| Crystal | Case | Functional | Remark | Mean reaction energy (from zero up to this coverage) [eV] |
|---|---|---|---|---|
| rearranged form of bare β-Si3N4(0001), after replacing 4.0 N per nm² by 3 F each | reaction N(surface) + 3/2 F2(g) → 3 F(surface) + 1/2 N2(g), 1.50 nm² cell | HSE06//r²SCAN+rVV10 | not checked against measurements; a rebuilt layer, which a real surface needn't reach; its edge-sharing tetrahedra may be unusually reactive | -13.86 |
| N adsorbed on clean Al(110), coverage 6.7 nm⁻² | reaction NH3(g) → N(surface) + 3/2 H2(g), lateral cell area of 0.90 nm² | r²SCAN+rVV10 | this method missed its lab check; a rebuilt layer, which a real surface needn't reach | -0.93 |